Calculated properties

According to RPBE, an adsorbed ruthenium cluster of 2 atoms on clean TiN(100) (most stable cluster geometry obtained, surface reaction not included) (remark: the same calculation in r2SCAN+rVV10 missed its lab check) has a cluster binding energy per atom vs. separated adatoms on the surface (positive = bound) of 0.47 eV, a dissociation energy for loss of one atom as an isolated adatom of 0.93 eV, a ΔE per atom relative to bulk metal of 2.37 eV and a per-atom atomisation energy of the adsorbed cluster into gas-phase atoms, leaving the clean slab of 3.61 eV.

At the r²SCAN+rVV10 level, a 6-atom Ag cluster adsorbed on H-passivated Si(100)-2×1, one H bonded to every dimer atom (most stable cluster geometry obtained, surface reaction not included) (remark: this method missed its lab check; rests on an intact structure that is metastable against reacting with the surface) shows a cluster binding energy per atom vs. separated adatoms on the surface (positive = bound) of 0.70 eV, a dissociation energy for loss of one atom as an isolated adatom of 0.80 eV, a ΔE per atom relative to bulk metal of 1.28 eV, a per-atom atomisation energy of the adsorbed cluster into gas-phase atoms, leaving the clean slab of 1.89 eV, a reaction energy for dissociation into adsorbed fragments of 4 and 2 atoms of 0.92 eV and a reaction energy for dissociation into adsorbed fragments of 3 and 3 atoms of 1.48 eV.